DFT results

Crystal & Symmetry & System & Theory & Remark & Result \\
\hline
methylated amorphous SiO2 (a model of SiOCH), with 2.8 Si-CH3 and 1.4 OH per nm² & - & reaction O-H* + HfCl4 → O-HfCl3* + HCl at a full inhibitor layer of (dimethylamino)trimethylsilane (bound by SiMe3(NMe2) + H* → SiC3H9* + C2H7N; 0.7 per nm²), 1.45 nm² cell & optB88-vdW//r2SCAN+rVV10 & not checked against measurements; one patch of a glass that a learned potential made; the slab may have a lower form & transition-state energy relative to the separated reactants 0.08 eV; energy barrier with respect to the adsorbed state 0.70 eV; change in transition-state energy on inhibition, inhibited minus uninhibited, most favourable site on each surface 0.47 eV; reaction energy with the products still adsorbed, referenced to the separated reactants -0.24 eV; reaction energy between isolated reactants and isolated products 0.15 eV \\
a free-standing (110) film of 3 cation layers cut from polar orthorhombic (Pca21) ZrO2 & - & polar axis c, bare & PBEsol on r2SCAN+rVV10 geometries & not checked against measurements; the film left that phase as it relaxed, and what it became depends on the search & slab energy in excess of the bulk crystal divided by the total area of both surfaces 1.465 J m-2; ΔE$_{tot}$ w.r.t. the bulk P21/c phase 1185.4 meV per cation; abs. face-to-face vacuum-level offset 0.00 eV \\
cyclo[C(C(CH)(CH$_3$))CHCHC(CH$_3$)CHCH]_ad + O_ad → cyclo[C(C(CH)(CH$_3$))CHCHC(CH$_2$)CHCH]_ad + OH_ad on the (10$\bar{1}$1) surface of Ru & - & - & harmonic transition-state theory on RPBE//rev-vdW-DF2 & - & log10 of the forward rate coefficient in s⁻¹ per surface site at 200 °C, for unit coverages of the reactants -0.3; log10 of the forward rate coefficient in s⁻¹ per surface site at 300 °C, for unit coverages of the reactants 2.0; log10 of the forward rate coefficient in s⁻¹ per surface site at 400 °C, for unit coverages of the reactants 3.6; log10 of the reverse rate constant in s⁻¹ at 300 °C, per site at unit coverages 4.2 \\
tetragonal zirconium trialuminide & I4/mmm, No. 139 & Zr$_{\mathrm{Al}}$ defect, 4-fold site with mmm. site symmetry, D0_23 (Al3Zr-type) structure & r2SCAN + dilute-defect thermodynamics with r2SCAN vibrations & not checked against measurements & log10 c$_{eq}$ (per lattice site) at 400 °C, stoichiometric composition -20.9; log10 of the equilibrium defect site fraction (per lattice site) at 400 °C, 0.2 at.% Al excess -32.5; log10 of the equilibrium defect site fraction (per lattice site) at 400 °C, 0.2 at.% Zr excess -11.6 \\
thiophene adsorbed on Si0.5Ge0.5(100)-(2×1), with one H on each dimer atom & - & coverage 0.82 per nm², intact & HSE06-D3//r2SCAN+rVV10 & not checked against measurements; one random arrangement of the alloy & adsorption energy, defined as E(adsorbate/surface) − E(surface) − E(free adsorbate) -0.44 eV \\
amorphous Ga-Zn-O with Ga:Zn = 1:2 & - & O atom (bonded to 1 Ga and 2 Zn; 3.61 Å from the defect) at an O vacancy (charge +2; the missing O was bonded to 2 Ga and 2 Zn; nearest metals Zn at 1.6 Å, Zn at 2.1 Å, Ga at 2.4 Å, Ga at 2.9 Å and Zn at 3.1 Å) & LAK on r2SCAN geometries & such values missed their lab check; a learned potential made the glass; includes a lasting rearrangement of the glass & NQCC C_Q for ¹⁷O 4.53 MHz \\
the reaction C6H6* + O* → cyclo[CCHCHCHCHCH]* + OH* on W(110) & - & - & RPBE//rev-vdW-DF2 & - & transition-state energy relative to the separately adsorbed reactants 1.58 eV \\
free pair of neutral potassium and technetium atoms & - & lowest electronic state found, unrestricted calculation & scalar-relativistic r2SCAN & spin-contaminated, so the true ground state's may differ & difference between the numbers of majority- and minority-spin electrons at 1.5 Å 0.00; difference between the numbers of majority- and minority-spin electrons at 1.6 Å 0.00 \\
N on O's site in amorphous InGaZnO4 (cooled at 3 K/ps) & - & at an O site originally bonded to Ga at 1.87 Å, Zn at 2.06 Å, In at 2.12 Å & HISS & a learned potential made the glass; not checked against measurements, and a related check on crystals missed; one site in one model & charge-state transition level (1+/1-) under the CBM 1.51 eV; charge-state transition level (1+/1-) referenced to the VBM 1.89 eV \\
CuAu-ordered Ga$_{0.5}$Al$_{0.5}$As & - & Ta$_{\mathrm{Ga}}$ defect, atomically ordered alloy & r2SCAN with HSE06 band edges & such peaks were too low in GaN & luminescence band maximum for radiative capture of an electron by the defect with charge +1 0.88 eV \\
4H-silicon carbide & P6$_3$mc, No. 186 & V$_{\mathrm{Si}}$-B$_{\mathrm{Si}}$ pair, at two h-type Si lattice sites, spin moment 3 μB in the -2 charge state and 2 μB in the -3 charge state, the -3 state being metastable rather than the lowest-energy form & HISS & the spin is unsure; the pair isn't bound at some charges; such barriers missed their lab check, and real ones can be far lower & Marcus barrier for conduction-band electron capture by the -2 charge state 0.03 eV \\
two-HF pathway for Si–N cleavage of the silicon nitride model cluster Si(NH$_2$)$_2$F-NHSiH$_3$ in water & - & 1 M pre-complexed etchant, +3 explicit H2O, associative route & r2SCAN-D4/SMD//B3LYP-D4 & this method missed its lab check & G(reactant complex) − G(separated reactants) at 25 °C -1.3 kJ/mol; relative Gibbs energy of TS1 (Si-F bond forming and H transfer, 25 °C, separated reactants taken as zero) 5.9 kJ/mol; ΔG(INT1, adduct) at 25 °C relative to separated reactants -49.0 kJ/mol; Gibbs energy ΔG of transition state 2 (transfer of hydrogen) relative to the infinitely separated reactants at 25 °C -50.8 kJ/mol; Gibbs free energy of the second intermediate (adduct) relative to the separated reactants at 25 °C -64.2 kJ/mol; Gibbs energy ΔG at 25 °C of the third intermediate (an adduct) referenced to infinitely separated reactants -119.8 kJ/mol \\